DFT results

| compound | case | method | isotropic hyperfine parameter A_iso of ¹⁴N [MHz] | b(¹⁴N) in A∥ = a + 2b [MHz] | CQ(¹⁴N) [MHz] | atomic spin population (Voronoi partitioning) [electrons] |
|---|---|---|---|---|---|---|
| beta-trisilicon tetranitride | point defect N_Si, charge 0, spin 1/2, about C1 symmetry, nucleus: N with 3 N at 1.41 to 1.44 Å, part of the defect and with the most spin | DD-PBE0 on HSE06 geometries | 117 | 29.6 | -5.48 | 0.462 |